Simulation summary

amorphous multicomponent oxide with In, Ga and Zn cations in a mole ratio of 2:1:3, O atom (bonded to 1 In, 1 Ga and 2 Zn at 1.92 to 2.17 Å), defect-free, melt-quenched sample 6 | r²SCAN with semicore states (remark: such values missed their lab check; a learned potential made the glass) | ¹⁷O quadrupolar coupling constant C_Q: -2.43 MHz
Lu-doped polar orthorhombic HfO2 (Pca2₁) with Lu on 6.25% of cation sites and charge-compensating vacancies on 1.56% of O sites, film orientation (111), biaxial strain +2%, alloy model: one Hf30Lu2O63 SQS, domain state: single, tensor axes: 1 = long axis, 3 = P direction from the fluorite reference | r²SCAN+rVV10 | e33 (clamped-ion): 0.56 C/m² | ion-relaxation contribution to e33: -1.83 C/m² | clamped-ion component C33 of the elastic tensor: 428 GPa
gas-phase abstraction step Ni(TMEDA)Cl2 + F → Ni(CH3N(CH2)CH2CH2N(CH3)CH3)Cl2 + HF, tmeda: tetramethylethylenediamine | PBE0-D3(BJ)//ωB97X-D3(BJ) (remark: the same calculation in ωB97M-V missed its lab check on transition metals' reaction enthalpies; spin-contaminated) | ΔH_rxn at 298 K: -217.4 kJ mol⁻¹
zinc-blende ZnO doped with 4.17% Na on the cation sublattice and compensated by 2.08% vacancies on the O sublattice, fully relaxed Zn46Na2O47 supercell, one special quasi-random structure | r²SCAN (remark: not checked against measurements) | energy referenced to the wurtzite polymorph: 19.8 meV per formula unit
diamond (carbon), (C_i + H_i) complex, net spin moment: 1 μB for charge 0, 0 μB for charge -1 | r²SCAN (remark: such energies were too low in their lab check) | vertical emission energy for radiative electron capture at charge state 0: 0.60 eV | vertical photoionisation energy for electron release from charge state -1: 0.72 eV | vertical optical emission energy, defect to valence band, charge -1 before capture: 3.64 eV | vertical photoionization energy for hole emission from charge state 0: 3.76 eV
CH4 adsorbed on bare α-Al2O3(1-102), coverage 0.82 per nm², intact | HSE06-D3//r²SCAN+rVV10 | adsorption energy, defined as E(adsorbate/surface) − E(surface) − E(free adsorbate): -0.34 eV
carbon-doped InSb (F-43m) with a dopant concentration of 2.3×10²⁰ atoms/cm³ (1.56% of the antimony replaced), periodic doping, neutral charge state, lattice vectors held at pristine r2SCAN+rVV10 values, SOC off | TASK on r²SCAN geometries (remark: not checked against measurements) | free-hole-to-acceptor ratio p/NA: 1
bixbyite yttria, Bi_Y center, charge +1, spin 1/2, on the Y site with 6 O at a mean 2.28 Å, about S6 symmetry, nucleus: Y with 6 O at 2.22 to 2.37 Å, 3.55 Å from the atom with the most spin, mean of 6 alike | HSE06 (remark: this charge is never the stable one) | Voronoi spin population of the atom: 0.002 electrons | p-orbital spin population in the atom's PAW sphere: -0.001 electrons | d-projected spin magnetization within the atom's PAW sphere: 0.001 electrons | f-orbital spin population in the atom's PAW sphere: 0.001 electrons
Zn2SnO4 (P4122), Ba on Sn's site, in the growth that favours it most, with chemical potentials relative to the elements of -5.59 eV for Ba and -3.41 eV for Sn | r²SCAN with HSE06 band edges (remark: not converged with the cell's size; not checked against measurements) | E_form at the VBM (q = +3): 4.08 eV | E_form at the VBM (q = +1): 5.16 eV | E_form at the VBM (q = -1): 7.43 eV | E_form at the VBM (q = -2): 9.38 eV | formation energy with the Fermi level at midgap: 5.79 eV
amorphous-phase Ga2O3, O atom (bonded to 3 Ga; 3.95 Å from the defect) at interstitial H (charge +1; as a hydroxyl; nearest metals Ga at 2.4 Å, Ga at 2.5 Å, Ga at 3.0 Å, Ga at 3.1 Å and Ga at 3.2 Å) | LAK on r²SCAN geometries (remark: such values missed their lab check; a learned potential made the glass) | ¹⁷O quadrupolar coupling constant C_Q: 6.66 MHz
amorphous Ga-Zn oxide (Ga:Zn = 2:1), Ga atom (bonded to 5 O; to 4 O without the defect; 1.87 Å from the defect) at an O vacancy (charge +2; the missing O was bonded to 3 Ga; nearest metals Ga at 1.9 Å, Ga at 1.9 Å, Ga at 2.1 Å, Ga at 3.2 Å and Zn at 3.5 Å) | HSE06 on r²SCAN geometries (remark: such values missed their lab check; a learned potential made the glass; includes a lasting rearrangement of the glass) | C_Q (e²qQ/h) of ⁷¹Ga: 19.8 MHz
α-cristobalite SiO2(101) with a single-silanol density of 4.9 nm⁻², band of the O-H stretch of OH bonded to Al (2 modes per cell) at the reacting site before the step Al-O-H* + HfCl4 → Al-O-HfCl3* + HCl (earlier: AlMe3 monomer binds at O-H and loses Me as CH4, then H2O replaces the grafted group's Me with OH, releasing CH4 (twice)), 1.6 nm² surface cell | PBEsol (remark: not checked against measurements; rough, from few k-points) | per-cell infrared absorption intensity summed over x and y in the surface plane: 66 km/mol
CH2CHCHC(a) → CHCHCHC(a) + H(a) on RuAl(110)-Al/Ru | rev-vdW-DF2 (remark: not checked against measurements) | ΔrE for separately adsorbed species: -0.33 eV
Si4O5N2/Si(001) stack, Si atom (bonded to 1 O at 1.68 Å and 3 Si at 2.33 to 2.44 Å; bonded to the added O; 0.9 Å into the Si from the interface) at a Si dangling bond (backed by three Si, a model of the Pb1 centre) with added O (charge +1; 0.5 Å into the Si from the interface) in a stack | PBEsol ΔSCF on HSE06 geometries (remark: atoms' shifts narrowly missed their lab check; one small model of the interface; the frozen core made Si's shifts 12% too large in test molecules) | ΔBE (Si 2p, same atom, with defect minus without): 1.41 eV | Si 2p ΔBE, initial-state part (with defect minus without, same atom): 1.43 eV | final-state term of ΔEB(Si 2p) relative to the same atom in the defect-free model: -0.02 eV
the reaction SiIOC(CH3)(CHC(CH3)(O))* → acac* + SiI* on Ni/Si-terminated NiSi(010) (axes b < a < c), acac: acetylacetonate | RPBE//rev-vdW-DF2 | forward barrier Ea,fwd, referenced to the adsorbed reactant: 0.01 eV
bare W(110), band of the W-O stretch of O bonded to Mo and W (mixed with the Mo-O stretch of O bonded to Mo and W; one mode per cell) at the reacting site after the step MoOCl4 → MoOCl3* + Cl*, 1.1 nm² cell | PBEsol (remark: such values missed their lab check in r2SCAN+rVV10; the product may have lower forms) | band position (harmonic approximation): 623 cm-1
Ge on Si's site near the interface of pseudomorphic Si0.5Ge0.5 on Si(001), 2.0 Å into the Si from interface 1, at a site bonded to 4 Si | HISS (remark: one site in one model; shallow levels aren't counted) | equilibrium defect charge state across the full band gap of Si0.5Ge0.5: 0.00 e
the reaction MoOCl4(g) + 3 SiH3CH3(g) → MoSi2(s) + SiCl4(g) + CO(g) + 5 H2(g) + 2 CH4(g) | ωB97M-V with measured sublimation enthalpies and rev-vdW-DF2's formation energy of the solid (remark: this method missed its lab check) | enthalpy of reaction at 298 K: -4.51 eV
Zn-alloyed BaZrO3 perovskite with 1 Zn on the Ba sublattice per 8 formula units, at zero stress, P1 phase, pseudocubic a ≤ b ≤ c, monodomain, 0 K, strain held fixed | PBEsol (remark: not checked against measurements; the cell is polar, so this may be a frozen ferroelectric's response) | secant permittivity along a between ±1 MV/cm: 38.9 | P_ind at 1 MV/cm along the less polarizable of +a and −a: 3.33 μC/cm2 | stored energy density at 1 MV/cm along a (stiffer field polarity): 1.66 J/cm³ | polarization change ΔP along a under 1 MV/cm applied in the dielectrically softer sense: 3.37 μC/cm2 | stored energy density ∫E dP from 0 to 1 MV/cm along a, in the softer sense: 1.69 J/cm³
cubic boron arsenide, (Be_B + H_i) complex, charge 0, Cs symmetry, local vibrational mode: the highest of 5, mainly a stretch of Be-H | PBEsol at r²SCAN's lattice | harmonic frequency calculated in the 64-atom host supercell with one k-point: 1825 cm-1
F on N's site with added H near the interface of Al2O3 on GaN(0001), 4.7 Å into the GaN from interface 1, the Ga face, (0001), of GaN against Al2O3 | HSE06 (remark: one site in one model; not checked against measurements) | energy gained by moving H from an interstitial site 5.1 Å into GaN to the bound site, EF at the gap centre of GaN: 0.06 eV | ΔEb (positive if bound) with respect to H_i 5.1 Å deep in the GaN, EF = E_CBM(GaN): 1.34 eV
wet-etch step in which H3PO4 in water breaks the Ge-O bond of Ge(OH)2F-OSiH3 (cluster model of the oxide formed on SiGe), associative attack at 1 molar etchant, with 3 more water molecules included explicitly | ωB97M-V/SMD//B3LYP-D4 (remark: this method missed its lab check) | largest free energy barrier at 25 °C measured from the reactants or any preceding minimum: 56.9 kJ mol⁻¹ | log10 of the reaction rate per bond in 1/s from the Eyring equation at 25 °C with 1 M etchant: 2.8
GaP (F-43m) with C on 6.25% of the P sites (1.5×10²¹ cm⁻³), periodic array of neutral dopants, at the undoped r2SCAN lattice, no spin-orbit coupling | HSE06 on r²SCAN geometries (remark: this method missed its lab check) | hole optical mass from rigid-band filling of the pure host to the same carrier concentration: 0.475 m_e | unscreened plasmon energy of the undoped host at matched hole density in the rigid-band approximation (RBA): 2.12 eV
amorphous Ga-Zn-O with Ga:Zn = 5:1, O atom (bonded to 3 Ga at 1.87 to 1.98 Å), defect-free, melt-quenched sample 7 | LAK on r²SCAN geometries (remark: such values missed their lab check; a learned potential made the glass) | ¹⁷O quadrupolar coupling constant C_Q: 4.19 MHz
polar orthorhombic HfO2 (space group Pca2_1) with 3.12% of the cations replaced by Y and 1.56% of the anions replaced by H, zero external stress, single Hf31YO63H SQS cell, lowest-lying free (unconstrained) switching path found, 32-f.u. cell | LDA (remark: not checked against measurements) | switching barrier Eb: 60.4 meV per formula unit
Si dangling bond, Si_3 backbonds, near the SiO2/Si0.75Ge0.25(001) interface with Si0.75Ge0.25 pseudomorphic to Si, 0.8 Å into the Si0.75Ge0.25 from interface 2, total charge +1, reaction: Si-F → bare Si + F in a nearby bond | HSE06 (remark: one path at one site in one model; the products have a lower arrangement; not checked against measurements) | reverse reaction barrier: 0.91 eV
breaking of the Si–P bond of cluster SiF3–PH2 (model of phosphorus-doped Si) by HF2⁻ ions in water, associative attack at 1 molar etchant, with 3 more water molecules included explicitly | ωB97M-V/SMD//B3LYP-D4 (remark: this method missed its lab check; no saddle was found, so a constrained structure stands in for it) | TS1 electronic energy relative to the free reactants (Si-F bond forms): -20.3 kJ mol⁻¹
cassiterite (stannic oxide), N_O center, M_tot = 1 μ_B at q = +4, M_tot = 2 μ_B at q = +3, metastable state at q = +3 | HISS (remark: it has rearranged away from the named sites; the same atoms are lower as another defect; one charge is never the lowest (negative U); such barriers missed their lab check, and real ones can be far lower) | classical h⁺ capture barrier (CCD curve crossing, q_initial = +3): 0.72 eV
monoclinic ZrO2 (P21/c), Hf on Zr's site next to N on O's site, charge +2, spin 1/2, on the O site with 3 Zr at a mean 2.09 Å, about C1 symmetry, nucleus: Zr with 7 O at 2.03 to 2.29 Å, 3.12 Å from the atom with the most spin | r²SCAN on HSE06 geometries (remark: the isotropic part is numerically unsure by about 3 MHz; the isotropic part lacks core polarization; in a test radical the isotropic part was over 25% off the all-electron value) | isotropic ⁹¹Zr HFCC: -17.3 MHz
β-Si3N4 (P63/m), Hf on Si's site next to Si on N's site, charge -2, spin 1/2, on the N site with 3 Si at a mean 1.74 Å, about C1 symmetry, nucleus: Hf with 4 N at 2.07 to 2.93 Å, part of the defect, 2.78 Å from the atom with the most spin | DD-PBE0 on HSE06 geometries | Voronoi spin population of the atom: 0.166 electrons
vitreous GeSe2, reaction Ge-Se + H2S → Ge-SH + H-Se of one molecule with one Ge-Se bond, single site chosen for a low-energy product: bond length 2.38 Å, Ge under attack with 4 Se neighbors, departing Se with 2 Ge neighbors and a bond angle of 81° | PBE0-D3(BJ) on r²SCAN+rVV10 geometries (remark: not checked against measurements; a learned potential made the glass) | pre-reactive complex energy relative to the separated reactants (free molecule and empty glass): -0.50 eV
bare rutile TiO2(110), recoil ejection of O from the surface, kick along the outward normal to the O atom, which has 3 O-Ti bonds to the surface and lies 1.11 Å below the highest atom, 1.15 nm² cell at 0 K, one trajectory after a recoil of 11.02 eV | r²SCAN molecular dynamics | E_kin,⊥ of the O atom at 4.73 fs: 10.24 eV | E_kin,⊥ of the O atom at 9.81 fs: 7.85 eV | E_kin,⊥ of the O atom at 14.77 fs: 5.31 eV | E_kin,⊥ of the O atom at 22.36 fs: 2.88 eV | E_kin,⊥ of the O atom at 31.95 fs: 1.81 eV | E_kin,⊥ of the O atom at 43.61 fs: 1.13 eV